DFT results

Crystal, Symmetry, Functional, Remark, Result, experimental value
KTa25Te6Se4, P4, "a learned potential, on a structure that the potential relaxed and DFT didn't", -, "volume by a learned potential, on a structure that it relaxed and DFT didn't 22.17 Å³ per atom; formation energy by a learned potential, on a structure that it relaxed and DFT didn't -0.329 eV per atom; energy above rivals by a learned potential, on a structure that it relaxed and DFT didn't 36 meV per atom", -
ScSiTe, P4/nmm, r2SCAN meta-GGA, -, volume 21.5 Å³ per atom, -
Sr2Mg2ON2, R-3m, r2SCAN meta-GGA, -, shear modulus 70 GPa; Young's modulus 171 GPa, -
CsCu5O3, P-3m1, r2SCAN+U+rVV10, -, density 5.57 g/cm³; energy above competing phases 34 meV/atom, -
Re3MnIr4, Pmma, r2SCAN meta-GGA, -, magnetic moment 0.00 μB per atom, -
InGaI4(012) surface, Pnna, r2SCAN+rVV10, -, surface energy 0.18 J/m², -
HfTi3C2S3, R3m, r2SCAN meta-GGA, the magnetic order is undecided, largest atomic moment 0.11 μB; magnetisation 0.03 T; size of the spin polarisation at Fermi level 1 %; lead of parallel spins over the best other order 1 meV per magnetic atom, -
LiSr2SiB3O9, P63/m, r2SCAN meta-GGA, -, volume 9.4 Å³ per atom, -
Ta6Au5C4, P-3m1, r2SCAN meta-GGA, -, shear modulus 89 GPa; Young's modulus 234 GPa, -
Dy3NiPd, C2/m, r2SCAN meta-GGA, 4f levels left out, theoretical band gap 0.00 eV, -
MoRe16OsAs42(100) surface, Cm, RPBE, -, adsorption energy of H by RPBE -0.14 eV, -
AgCuZnSiS4(101) surface, I-4, r2SCAN meta-GGA, -, surface energy 0.42 J/m², -
LaCo2B2C(001) surface, I4/mmm, r2SCAN+rVV10, -, surface energy 1.67 J/m², -
BaAl2Si2O8, P-3, r2SCAN meta-GGA, -, formation energy -3.27 eV per atom, "BaAl2Si2O8 (phase not stated): formation enthalpy = -4222.1 kJ/mol, or -3.3661 eV/atom (298 K)"
NaMgGeSe3, C2/m, r2SCAN+rVV10, -, magnetic moment 0.00 μB per atom, -
PrMnB4, I4/mmm, r2SCAN meta-GGA, -, density 5.93 g/cm³; energy above competing phases 37 meV/atom; states at Fermi level 0.19 per eV per atom, -